First-principles data

P₅S [Imm2] / r2SCAN, from the elastic constants / compressional wave speed in the polycrystal 4.62 km/s / polycrystalline shear wave velocity vs 2.86 km/s / elastic Debye temperature 300 K
Rb₄UO₅ [I4] / r2SCAN, from the elastic constants / compressional wave speed in the polycrystal 2.82 km/s / polycrystalline shear wave velocity vs 1.61 km/s / elastic Debye temperature 189 K
PtGeS [Pca2₁] / r2SCAN, from the elastic constants / compressional wave speed in the polycrystal 5.20 km/s / polycrystalline shear wave velocity vs 2.98 km/s / elastic Debye temperature 381 K